{"formula": "AuBiTe", "sg": "P213", "xc": "r²SCAN", "a-axis length [Å]": 6.965, "crystallographic density D_x [g/cm3]": 10.49, "mean NN distance [Å]": 2.890, "shortest interatomic distance [Å]": 2.889}
{"formula": "BaSrBiF2", "sg": "I4mm", "case": "(100) surface, 8.2 Å film", "xc": "PBEsol", "surface energy γ [J m⁻²]": 0.6}
{"formula": "Ti2Mo5", "sg": "R-3m", "case": "Pb substituting for Mo (site 2 of 3), 1 in 20", "xc": "PBEsol+DMFT", "highest long-lived on-site d-electron moment in the paramagnetic (PM) phase [μB]": 0.130, "maximum short-time (τ = 0) d-shell moment [μB]": 1.767}
{"formula": "Al3Cu2Ir", "sg": "P4/mmm, #123", "case": "neutral vacant Cu site (Va_Cu), 24-atom supercell", "xc": "BLYP", "average DOS within approximately ±0.4 eV of the Fermi level [states/eV per atom]": 0.315}
{"formula": "BO2SeY", "sg": "Cmc21, #36", "case": "Cl-for-O substitution (Cl_O) (next to 2 B), 1 in every 12 substituted", "xc": "BLYP", "remark": "doubtful: it includes the strain energy of another functional's geometry", "substitution energy [eV]": 6.5}
{"formula": "HfAsO4F", "sg": "C2/m", "case": "Cl substituting for O (site 1 of 3), 1 in 16", "xc": "HSE06", "theoretical widest gap in the density of states around E_F [eV]": 2.278, "theoretical electronic gap between occupied and empty levels [eV]": 2.064, "M_tot per cell [μB]": 1, "largest local magnetic moment (spin contribution) [μB]": 0.284}
{"formula": "(11-20)-oriented Al4As3GaN2 surface", "sg": "R3m, #160", "case": "slab thickness = 7.3 Å", "xc": "HSE06", "remark": "doubtful: the cells may differ in a second way, such as a distortion that only some of them made, so their differences needn't come from the stated change", "conduction band minimum below the vacuum level [eV]": 3.4}
{"formula": "Ca2O2S2Sn", "sg": "Pbam, #55", "xc": "LDA", "electron effective mass [m_e]": 0.32}
{"formula": "(1 0 0)-oriented F6FeY surface", "sg": "C2/m, #12", "case": "slab thickness = 7.9 Å", "xc": "PBEsol", "work function Φ [eV]": 7.8}
{"formula": "Zr2Ga", "sg": "P63/mmc", "xc": "TM", "average DOS within approximately ±0.4 eV of the Fermi level [states/eV per atom]": 0.944}
{"formula": "(11-20)-oriented BiCHf2 surface", "sg": "P63/mmc, #194", "case": "slab thickness = 3.4 Å", "xc": "r²SCAN", "surface energy γ [J m⁻²]": 1.3}
{"formula": "CrInO2", "sg": "R-3m, #166", "xc": "r²SCAN", "largest local magnetic moment (spin contribution) [μB]": 2.602}
{"formula": "L12 Fe3Pt", "sg": "Pm-3m", "case": "Ru substituting for Pt, 1 in 8", "xc": "BEEF-vdW", "average DOS within approximately ±0.4 eV of the Fermi level [states/eV per atom]": 1.184, "spin polarisation in the vicinity of the Fermi level [%]": -49.72, "largest local magnetic moment (spin contribution) [μB]": 2.765}
{"formula": "La3AlO6", "sg": "Cmc21", "case": "Se substituting for O (site 3 of 4), 1 in 24", "xc": "r²SCAN", "substitution energy [eV]": 3.9}
{"formula": "Pt3Si", "sg": "Pnma, #62", "xc": "r²SCAN", "a-axis length [Å]": 5.652, "unit-cell parameter b [Å]": 7.569, "lattice constant c [Å]": 5.551}
{"formula": "Cs2NiPo2", "sg": "Immm, #71", "xc": "PBEsol", "atomic volume [Å³ per atom]": 38}
{"formula": "AgPd2Pt8", "sg": "C2/m, #12", "xc": "PET-OMat-S (machine-learned potential)", "incompressibility [GPa]": 214}
{"formula": "S5Se3Sn3Ti", "sg": "P1, #1", "case": "neutral vacant Se site (Va_Se) (site 2 of 3), pure-element reservoirs, 24-atom supercell", "xc": "HSE06+D3(BJ)", "remark": "doubtful: it includes the strain energy of another functional's geometry", "E_form [eV]": 1.8}
{"formula": "MoRu3V2", "sg": "P4/mmm, #123", "case": "neutral vanadium on the Ru site (14-fold site), 24-atom supercell", "xc": "PBEsol", "average DOS within approximately ±0.4 eV of the Fermi level [states/eV per atom]": 0.868}
{"formula": "bismuth oxytelluride (Bi2O2Te)", "sg": "I4/mmm, #139", "xc": "SCAN", "average DOS within approximately ±0.4 eV of the Fermi level [states/eV per atom]": 0.062}
{"formula": "Sb6ScY5", "sg": "C2/m, #12", "case": "Sn-for-Sb substitution (Sn_Sb) (site 2 of 2), 1 in every 18 substituted", "xc": "r²SCAN", "average DOS within approximately ±0.4 eV of the Fermi level [states/eV per atom]": 0.172}
{"formula": "V2B3", "sg": "Cmcm", "xc": "SCAN", "average DOS within approximately ±0.4 eV of the Fermi level [states/eV per atom]": 0.378}
{"formula": "Pt3Al", "sg": "P4/mbm", "case": "Na substituting for Al, 1 in 8", "xc": "HSE06", "substitution energy [eV]": 3.3}
{"formula": "Al3Cu2", "sg": "P-3m1, #164", "case": "Pb-for-Cu substitution (Pb_Cu), 1 in every 12 substituted", "xc": "r²SCAN", "average DOS within approximately ±0.4 eV of the Fermi level [states/eV per atom]": 0.265}
{"formula": "(1 0 0)-oriented Cu2In2Sb surface", "sg": "C2/m, #12", "case": "slab thickness = 12.9 Å", "xc": "HSE06", "average DOS within approximately ±0.2 eV of the Fermi level [states/eV per atom]": 0.368}
{"formula": "YScGa2N4", "sg": "P2/m", "case": "neutral F interstitial, 32-atom cell, from the pure elements", "xc": "r2SCAN+D3(BJ)+SOC", "E_form [eV]": -0.5}
{"formula": "C4Si3W", "sg": "Cm, #8", "xc": "SG4", "average DOS within approximately ±0.2 eV of the Fermi level [states/eV per atom]": 0.371}
{"formula": "CGeSi7Sn", "sg": "Cm, #8", "xc": "r²SCAN", "formation energy [eV/atom]": 0.2}
{"formula": "C2Ga2MnV3", "sg": "P3m1, #156", "case": "neutral vacant Mn site (Va_Mn), 32-atom supercell", "xc": "r²SCAN", "remark": "doubtful", "M_tot per cell [μB]": 7.998}
{"formula": "AlN4Sc3", "sg": "P2/m, #10", "case": "neutral Sc on the Al site (Sc_Al), 32-atom supercell", "xc": "HSE06", "theoretical widest gap in the density of states around E_F [eV]": 1.174, "theoretical electronic gap between occupied and empty levels [eV]": 1.174}
{"formula": "AsSbTe3", "sg": "Pnma, #62", "case": "freestanding sheet, 1-layer", "xc": "sX-LDA", "conduction band minimum below the vacuum level [eV]": 4.3}
{"formula": "Ba4ZnIn2", "sg": "I4/mmm", "case": "Al substituting for In, 1 in 8", "xc": "optB88-vdW", "average DOS within approximately ±0.4 eV of the Fermi level [states/eV per atom]": 0.923}